ωB97M-V//r2SCAN+rVV10 run on amorphous SiO₂ with a methylated surface, used as a model of SiOCH, having 2.8 Si-CH₃ and 1.4 OH per square nanometer, reaction iPrOH → OiPr* + H* (by O-H scission, opening one of the surface's Si-O bonds; iPrOH = isopropanol), 1.45 nm² periodic slab model (remark: r2SCAN+rVV10 missed its lab check on barriers; one patch of a glass that a learned potential made; the slab may have a lower form) finished: E_TS − E_IS, with the adsorbed state as initial state (IS) = 1.54 eV, E_TS − E(separated reactants) = 0.68 eV
r2SCAN+rVV10 run on H-covered Si(001)-2×1, strained by −3.0% in its plane, reaction H* + H* → H2(g) (recombinative desorption) at the two atoms of one dimer (Si-H and Si-H), 2.22 nm² cell (remark: this method missed its lab check on barriers) finished: forward reaction barrier, E_a,fwd = 2.68 eV, activation energy of the reverse reaction starting from the adsorbed products = 0.54 eV